DFT results

1. beryllium polyphosphate (Fdd2): HSE06 calculated direct band gap 7.92 eV